Within r2SCAN+rVV10, 1.5% biaxially expanded Ag(111) is found to have a surface d-band centre of Ag, referenced to the Fermi energy of -4.40 eV.